First-principles data

| Formula | System | Method | Remark | Result |
|---|---|---|---|---|
| a-InGaZnO₄ at a low density of 4.75 g/cm³ | O atom (bonded to 2 In and 1 Ga; to 2 In and 1 Zn without the defect; 2.08 Å from the defect) at an O vacancy (charge +2; the missing O was bonded to 2 In and 1 Ga; nearest metals In at 2.2 Å, Ga at 2.3 Å, Zn at 2.8 Å and In at 3.3 Å) | HSE06 on r2SCAN geometries | such values missed their lab check; a learned potential made the glass; includes a lasting rearrangement of the glass | C_Q (e²qQ/h) of ¹⁷O 5.27 MHz |
| fluorinated (1̄11) surface of monoclinic HfO₂ with 18.3 F atoms per nm² | reaction Hf* + 4 F* + Ga(NMe2)3(g) → Hf vacancy + HfF3(NMe2)(g) + GaF(NMe2)2(g) at a top Hf atom (originally bonded to already come out onto the surface, 6.3 Å from its site, and has 6 F), 1.31 nm² cell of a rebuilt version of the surface | r2SCAN+rVV10 | this method missed its lab check on which materials etch; the surface has many rebuilt forms, and lower ones may exist; the surface is metastable, as it has a lower form | overall reaction energy per removed atom 3.22 eV |
| HF-assisted hydrolysis of the Si-Cl bond of Si(SiH₃)₃-Cl (cluster model of halogen-etched Si) in water | with 3 extra explicit water molecules and 1 M etchant, via an associative route | ωB97M-V/C-PCM//B3LYP-D4 | this method missed its lab check; the vibrations don't confirm a saddle | ΔG_TS1 relative to the sum of the isolated reactants (Si–O bond making, T = 25 °C) 40.1 kJ mol⁻¹ |
| amorphous SiO₂ with 4.1 OH per 100 Å² of surface | isopropoxodimethylaluminium adsorbed on a full inhibitor layer of acetic acid (bound by AcOH + OH* → C2H3O2* + H2O; 3.4 per nm²), 1.45 nm² supercell | transition-state theory on ωB97M-V//r2SCAN+rVV10 | not checked against measurements; one patch of a glass that a learned potential made; the slab has a lower form; with estimated vibrations | molecular desorption activation energy from the local Arrhenius slope at 250 °C 1.38 eV; log10(k_des/s⁻¹) for molecular desorption at 150 °C 4.2; log10(k_des/s⁻¹) for molecular desorption at 250 °C 7.3; log10(k_des/s⁻¹) for molecular desorption at 350 °C 9.5 |
| the reaction BHF2* → BHF* + F* on Mo(110) | - | harmonic transition-state theory on r2SCAN+rVV10//rev-vdW-DF2 | the same calculation in rev-vdW-DF2 missed its lab check on barriers | log10(k_1/s⁻¹), forward step, T = 200 °C 9.7; log10(k_1/s⁻¹), forward step, T = 300 °C 10.3; log10(k_1/s⁻¹), forward step, T = 400 °C 10.7; 300 °C reverse rate constant per site at unit coverages, log10(k/s⁻¹) 6.5; log10 γ at 300 °C, γ = reaction probability per gas-surface collision 0.0 |
| CH₃C(O)CCHC(CCH)CH(CH)CH₂ adsorbed on the Ru (101̄5) facet | - | rev-vdW-DF2 | this method missed its lab check | formation energy referenced to gas-phase CH₄, H₂O and H₂ 8.23 eV |
| silicon-I | cobalt interstitial defect, charge +1, spin 1, about Td symmetry, nucleus: Si with 4 Si at 2.35 to 2.36 Å, 4.78 Å from the atom with the most spin, mean of 4 alike | PBEsol on HSE06 geometries | - | spin-up minus spin-down electron count in the atom's Voronoi cell 0.002 electrons |
| amorphous In-Ga-Zn-O (In:Ga:Zn = 3:1:1) | - | DD-PBE0 | a learned potential made the glass | ε_∞ 3.85 |
| germanium-I | hydrogen interstitial defect adjacent to a substitutional indium dopant, at the measured lattice, charge 0, Cs symmetry, local vibrational mode: the highest of 3, mainly a stretch of Ge-H | DFT-PBEsol | the cell may be too small; rough, as the stretch pulls hard on its neighbours | harmonic wavenumber for a supercell of 64 lattice sites with single-k-point sampling 1844 1/cm |
| Re(0001) with 8.6 O per nm² on its terrace | etch step *ReO2 + *O → ReO3(g) (the Re is an adatom, and takes O from the terrace), 1.05 nm² cell | transition-state theory on RPBE//r2SCAN+rVV10 | not checked against measurements; a higher saddle may lie on the way; the products lie above the transition state | log10(k/s⁻¹) for barrier crossing at 25 °C -1.9; log10(k/s⁻¹) for barrier crossing at 250 °C 4.6; log10(k/s⁻¹) for barrier crossing at 600 °C 8.1 |
| β-silicon nitride | arsenic substitutional on silicon, charge -2, spin 1/2, about C1 symmetry, nucleus: N with 2 Si at 1.64 Å, 2.46 Å from the atom with the most spin | DFT-HSE06 | this charge is never the stable one | ¹⁴N isotropic hyperfine coupling constant 43.7 MHz; axial part b of the ¹⁴N hyperfine interaction (A∥ = a_iso + 2b) 5.91 MHz; C_Q(¹⁴N) -1.49 MHz; quadrupolar asymmetry parameter η_Q 0.46; spin-up minus spin-down electron count in the atom's Voronoi cell 0.132 electrons; atomic s spin population ρ_s (PAW sphere) 0.015 electrons |